Computed values

With r²SCAN, we obtain for the (112) surface of Ti3Ge (I4/mmm) a work function of 4.13 eV.

Calculations on the Ta$_{10}$C$_9$(100) surface (C2/m) with r²SCAN yield a work function of 3.33 eV.

Calculations on the MoIrB(101) surface (Pnma) with r²SCAN yield a work function of 4.89 eV.

Calculations on the (110) surface of RuNbO4 (P21/c) with r²SCAN yield a work function of 5.18 eV.